Calculated properties

When Mg2Zn5Ga3 (No. 72) is calculated with r2SCAN, the real part of the dielectric constant at a wavelength of 633 nm is -12 and the imaginary part of the dielectric function at 633 nm is 35. We ran r2SCAN on Eu2BN2I (No. 166) and found that its total magnetic moment per atom is 2.33 Bohr magnetons per atom. When BaNi2P3 (No. 63) is calculated with r2SCAN, the bulk modulus K is 60 GPa. We ran r2SCAN on La2InGa2 (No. 65) and found that its real part of the dielectric constant at a wavelength of 633 nm is -0.52 and its imaginary part of the dielectric function at 633 nm is 22.